First-principles data

Crystal & Space group & Theory & Re ε$_r$ at 633 nm wavelength & Optical dielectric constant (imaginary part, 633 nm) \\
\hline
SrMgInGe2 & I-4m2 & DFT-r2SCAN & 6.0 & 17 \\
ZnIn$_5$ intermetallic & #187 & DFT-r2SCAN & -45 & 12 \\
La$_2$Ni$_2$Ga intermetallic & #15 & DFT-r2SCAN & -0.59 & 22 \\
Ca2Au7In & P-4m2 & DFT-r2SCAN & -9.7 & 10 \\
YRhSi & Pnma & DFT-r2SCAN & 6.7 & 14 \\
Sr4MgZn & P4/mmm & DFT-r2SCAN & -8.5 & 5.9 \\
barium platinum silicide BaPt$_2$Si$_2$ & #12 & DFT-r2SCAN & 3.7 & 15 \\
scandium hafnium zirconium phosphide ScHfZr$_2$P$_4$ & #10 & DFT-r2SCAN & 1.7 & 8.1 \\